Calculated properties

α-cristobalite SiO2(101) surface with 4.9 single silanol groups per nm², band of the bend of OH bonded to Si (mixed with the Si-O stretch of OH bonded to Si; motion of the slab's own bonds; the lower in wavenumber of 2 such; one mode per cell) at the reacting site before the step O-SiMe3* + Si2Cl6 → O-Si(SiCl3)Cl2* + SiMe3Cl (earlier: SiMe3(NMe2) binds at O-H and loses NMe2 as HNMe2; SiCl3 = trichlorosilyl), 1.6 nm² supercell by r²SCAN+rVV10 => relative weight of the specified vibration in the band 39 %